DFT results

| Formula | Space group | System | Theory | Lowest optical phonon frequency at Γ (imaginary shown as negative) [cm-1] | Mean phonon thermal conductivity κph at a temperature of 300 K [W/(m K)] | κL perpendicular to c at room temperature [W/(m K)] | c-axis lattice thermal conductivity at room temperature [W/(m K)] | Average κL at room temperature (isotopically pure) [W/(m K)] |
|---|---|---|---|---|---|---|---|---|
| Ga₂BP₃ | P3m1, trigonal | -0.75% (0001) biaxial strain | r2SCAN meta-GGA | 81.13 | 34.58 | 34.15 | 35.46 | 36.63 |